Computed values

stack of GeO2 on Ge(001) (model 2), at interface 2 by HISS (remark: one small model of the interface; the same calculation in HSE06 missed its lab check) → valence band offset (VBM of Ge less that of amorphous GeO2) 3.86 eV, conduction band offset (CBM of amorphous GeO2 less that of Ge) 1.49 eV
oxygen vacancy with 2 incorporated fluorine atoms near the interface of amorphous Al₂O₃ on amorphous InGaZnO₄, 0.2 Å into the a-InGaZnO₄ from interface 1 by TASK (remark: one site in one model; one charge is only metastable; the same calculation in HSE06 missed its lab check) → transition level above valence band of amorphous InGaZnO4 (+1/0) -0.15 eV
low-density a-InGaZnO₄ (ρ = 5.24 g/cm³), O atom (bonded to 1 In, 1 Ga and 2 Zn at 1.92 to 2.25 Å), pristine, quenched model 2 by r2SCAN (remark: such values missed their lab check; a learned potential made the glass) → quadrupole coupling C_Q of ¹⁷O 1.70 MHz, field-gradient asymmetry η 0.80
Ti(HCl)(NH2)CpCl2 adsorbed on N/Ti-terminated TiN(100) by rev-vdW-DF2 (remark: some starts fell apart, so it may be short-lived) → Ti-N bond length within the adsorbate 2.06 Å